Within RPBE, W diffusion along the Σ9 (221)[11̄0] STGB in fcc Rh (remark: the same calculation in r2SCAN missed its lab check) is found to have a migration barrier of the W_Rh–V_Rh complex in the [11̄0] direction of 1.03 eV, a migration barrier of the W_Rh–V_Rh complex in the [114̄] direction of 1.13 eV, a W interstitial/interstitialcy migration energy, [11̄0] direction of 0.96 eV and a W interstitial/interstitialcy migration energy, [114̄] direction of 1.34 eV.